Calculated properties

crystal, space group, case, method, remark, result
orthorhombic Li2ZnGeO4, "Pmn21, orthorhombic", -, MACE-MPA-0 (machine-learned potential), without LO-TO splitting, highest-frequency Γ mode without LO–TO splitting 692 cm^-1
(010) orthorhombic Ti3Pt2NiSi3 surface, "Imm2, orthorhombic", slab thickness = 12.2 Å, DFT-PBEsol, -, surface energy σ 2.28 J/m^2
orthorhombic Hf2Ta2C3N, "Pmmm, orthorhombic", "neutral C vacancy (V(C)) (next to 4 Hf and 2 Ta), 32-atom supercell", r²SCAN+SOC, -, density of electronic states g(E) within roughly 0.4 eV on either side of the Fermi level 0.264 states/eV per atom
tetragonal Ta2Ru3In, "P4/mmm, tetragonal", "neutral In antisite on the Ru site (In(Ru)) (next to 6 Ru and 8 Ta), 24-atom supercell", DFT (r2SCAN), -, average outward displacement of the defect's nearest neighbors 0.038 Å; maximum atomic displacement in the host lattice 0.102 Å
(010) orthorhombic SrAgAl2Si surface, "Imm2, orthorhombic", slab thickness = 6.6 Å, hybrid DFT (HSE06), doubtful, work function Φ 3.67 eV
monoclinic PtSeTe, "P21/m, monoclinic", "neutral Pt antisite on the Se site (Pt(Se)), 24-atom supercell, referenced to the pure elements", DFT (r2SCAN), doubtful: it includes the strain energy of another functional's geometry, formation enthalpy 0.61 eV
(10-10) hexagonal Ti2CSb surface, "P63/mmc, hexagonal", slab thickness = 5.6 Å, DFT-PBEsol, -, surface energy σ 2.40 J/m^2
(010) monoclinic SrTeO4 surface, "P2/c, monoclinic", slab thickness = 12.1 Å, PBEsol+D3, -, ionisation energy 5.38 eV